DFT results

When RbCaI3 (Cmcm) is calculated with hybrid DFT (HSE06), the calculated minimum direct energy gap is 4.75 eV, the calculated E_g (with SOC) is 4.32 eV and the calculated lowest direct bandgap including spin-orbit interaction is 4.47 eV.
We ran DFT (r2SCAN) on Ba2Au4AlGe3 (P-4m2) and found that its G-modulus is 33.5 GPa, its E is 87.2 GPa, its Poisson's ratio is 0.30, its ρ is 9.59 g/cc, its bulk modulus under hydrostatic loading is 73.1 GPa and its universal anisotropic index is 0.50.
When Sc4Pd2AuZn (R-3m) is calculated with DFT (r2SCAN), the CIE 1976 lightness is 68, the a* is 12, the b* is 17 and the CIELAB chroma C* is 20.
We ran DFT (r2SCAN) on ScTi2Zn9 (R-3m) and found that its average volume per atom is 15.1 Å^3/atom.
When RbTlInCl6 (P312) is calculated with r2SCAN+rVV10, the energy above the convex hull is 93 meV/atom, the cohesive energy per atom is 2.98 eV per atom, the ρ is 3.52 g/cc and the E_form (SOC) is -1.438 eV per atom.
When Y2CuIn (P4/mmm) is calculated with DFT (r2SCAN), the Y 4d PDOS at E_F (states/eV/Y atom) is 0.84, the Cu 3d PDOS at E_F (states/eV/Cu atom) is 0.12, the In 5s PDOS at E_F (states/eV/In atom) is 0.029 and the In 5p PDOS at E_F (states/eV/In atom) is 0.33.
When LaRuAsF (P4/nmm) is calculated with DFT (r2SCAN), the N(E_F) is 0.61 per eV per atom.
We ran r2SCAN+rVV10 on CdCl6 (P-1) and found that its hole mass m_h at 16 degrees from [11−1] is 2.7 m0, its hole mass m_h at 10 degrees from [1−1−1] is 4.9 m0 and its hole mass m_h at 27 degrees from [101] is 16 m0.
When Ti4AlC2P (P-6m2) is calculated with DFT (r2SCAN), the N(E_F) is 0.51 per eV per atom.
We ran r2SCAN+rVV10 on SbOF3 (P-1) and found that its K/μ is 2.16, its longitudinal speed of sound is 3.12 km s⁻¹, its v_t is 1.67 km s⁻¹, its average sound speed v_avg is 1.86 km s⁻¹, its T_D is 223 K and its theoretical minimum κ_L is 0.58 W/m-K.
We ran r2SCAN+rVV10 on KBr7 (Cmcm) and found that its ΔE_f is -0.46 eV per atom.
When Rh5IrAl6 (Cmmm) is calculated with DFT (r2SCAN), the mean atoms-in-molecules (AIM) basin volume for Rh is 21.1 Å³, the mean atoms-in-molecules (AIM) basin volume for Ir is 24.6 Å³ and the mean atoms-in-molecules (AIM) basin volume for Al is 4.8 Å³.